Compound; System; Method; Remark; Solution energy (corundum and H2O consumed, monoclinic ZrO2 formed) [eV per Al]; Vacuum-level step change ΔΔE_vac (doped minus undoped, dopant side minus opposite side) [eV]
free-standing (100) slab of polar orthorhombic (Pca21) ZrO2 with 6 cation layers; polar axis c, 1×2 cell, bare, doped with 1 Al for Zr and 1 interstitial H per 51 Å² cell, dopants in the second cation layer; r2SCAN on r2SCAN+rVV10 geometries; "not checked against measurements; the doped film is only metastable"; 0.281; -0.32